r2SCAN meta-GGA gives strontium copper gold germanide (Sr₂Cu₄AuGe₃) (P-4m2, no. 115) a DOS at the Fermi level of 0.37 per eV per atom.